Calculated properties

According to HSE06 hybrid DFT, Sc/W co-substituted Pca2₁ HfO₂ (Sc on 6.25% of cation sites, W on 3.12% of cation sites) (stress-free, one quasi-random Hf29Sc2WO64 cell, single domain, axis 1 the long one and 3 along the polarization as counted from fluorite) (remark: not checked against measurements) has an elastic constant C11 of 347 GPa, an elastic constant C22 of 409 GPa, an elastic constant C33 of 404 GPa, an elastic constant C23 of 127 GPa, an elastic constant C13 of 94 GPa and an elastic constant C12 of 130 GPa.